lithium niobate-type MgTiO$_{3}$ (11$\bar{2}$0) surface, 7.6 Å film; HSE06; average nearest-neighbor distance ⟨d$_{NN}$⟩: 1.864 Å; slab thickness between the outermost nuclei: 6.870 Å; shortest interatomic distance d$_{min}$: 1.704 Å
TaWMo (100) surface [Fmm2, orthorhombic], 7.9 Å film; rev-vdW-DF2; theoretical bandgap: 0.00 eV
RhPdAs, (10$\bar{1}$0) surface slab, about 11 Å thick (on the ordered crystal's own axes), with Pt for the outermost Pd; HISS; theoretical bandgap: 0.00 eV
Ru$_{2}$Co$_{2}$NiSi$_{10}$, (110) surface slab, about 9 Å thick (on the ordered crystal's own axes), with Ir for the outermost Co; r2SCAN; electronic DOS in a window of about ±0.2 eV centered on the Fermi energy: 0.310 states/eV per atom
Ba7Sr4Ca [P-3m1], La substituting for Sr (site 1 of 2), 1 in 16; PET-OMat-S+D3(BJ) (machine-learned potential); substitutional energy: 0.66 eV
Mn3RuIn4Sn4 [P4]; r2SCAN (remark: doubtful: it includes the strain energy of another functional's geometry); heat of formation: -0.04 eV atom⁻¹
LuAu$_{4}$ (101) surface [I4/m, tetragonal], 10.5 Å film; r2SCAN; WF: 4.81 eV
CoSn$_{4}$ (100) surface [P4/nbm, tetragonal], 12.4 Å film; r2SCAN; E$_{surf}$: 0.81 J m⁻²
WCo$_{2}$Ni (100) surface [I$\bar{4}$m2, tetragonal], 7.1 Å film; SevenNet-0 (machine-learned potential); E$_{surf}$: 2.75 J m⁻²
SnSi$_{9}$ [Cm, monoclinic], P substitutional on Si (P$_{\mathrm{Si}}$) (site 1 of 5), 1 in 27; HSE06; substitutional energy: 0.51 eV
Mg$_{2}$Y$_{3}$Sc (101) surface [P4/mmm, tetragonal], 10.4 Å film; LDA; electronic DOS in a window of about ±0.2 eV centered on the Fermi energy: 1.538 states/eV per atom
LaSbO4 [C2/c]; optB88-vdW (remark: doubtful: it includes the strain energy of another functional's geometry); heat of formation: -2.39 eV atom⁻¹
Pd$_{2}$Al [Pnma, orthorhombic], Ga substitutional on Pd (Ga$_{\mathrm{Pd}}$) (site 2 of 2), 1 in 16; vdW-DF2 (remark: doubtful: it includes the strain energy of another functional's geometry); substitutional energy: 0.79 eV
MgZn$_{2}$HgSTe$_{3}$ [Pm, monoclinic]; r2SCAN (remark: doubtful: it includes the strain energy of another functional's geometry); excess enthalpy over a mechanical mixture of Pm MgZn$_{3}$STe$_{3}$ and Pm MgHg$_{3}$STe$_{3}$: -6.675 meV/atom
ScAl2B3N6 [P31m]; MACE-MPA-0 (machine-learned potential) (remark: doubtful: the cell and its end members may not have kept one structure); excess enthalpy over a mechanical mixture of P3m1 AlBN$_{2}$ and P3m1 ScBN$_{2}$: 4.042 meV/atom
ScSH [P$\bar{6}$m2, hexagonal]; PBEsol; theoretical minimum vertical band gap: 0.758 eV
YNiIn2 [Cmcm]; LDA; electronic DOS in a window of about ±0.2 eV centered on the Fermi energy: 0.495 states/eV per atom
pyrite-type PbO2 [Pa-3], (110) surface, 3.8 Å film; WC (remark: doubtful: it includes the strain energy of another functional's geometry); E$_{surf}$: 0.69 J m⁻²
YAgIn$_{5}$ [P4/mmm, tetragonal]; PBEsol; electronic DOS in a window of about ±0.4 eV centered on the Fermi energy: 0.424 states/eV per atom
beta-CaB$_{4}$O$_{7}$, Mg substitutional on Ca (Mg$_{\mathrm{Ca}}$), 1 in 4; HSE06; lattice parameter a: 10.61 Å; b-axis lattice constant: 4.363 Å; c-axis lattice parameter: 4.184 Å; ⟨d⟩ from the doped site to its 5 NNs: 2.244 Å; change in cell volume per atom: -0.131 %
Pb$_{3}$Sn$_{2}$SeTe$_{4}$ (110) surface [I4/mmm, tetragonal], 12.6 Å film; HSE06; electron affinity (EA): 3.50 eV
La2Ag3Zn4In [P-4m2], neutral Ag vacancy (4-fold site), 30-atom cell, from the pure elements; HSE06 (remark: doubtful: it includes the strain energy of another functional's geometry); E$_{form}$: 1.04 eV
Hf2Ta2NbC5 [I4/mmm], (001) surface, 11.2 Å film; optB88-vdW (remark: doubtful: it includes the strain energy of another functional's geometry); E$_{surf}$: 1.96 J m⁻²
Sr$_{2}$Pd$_{4}$As$_{3}$ (100) surface [I$\bar{4}$m2, tetragonal], 4.3 Å film; PBEsol; WF: 3.80 eV